Computed values

Formula & Symmetry & Case & Theory & Remark & Substitution energy [eV] \\
\hline
Sn$_3$Ge$_3$Si$_8$ & R3m & Ge-site As (site 3 of 3), substitution level 1/9 & HSE06 & doubtful: it includes the strain energy of another functional's geometry & 0.67 \\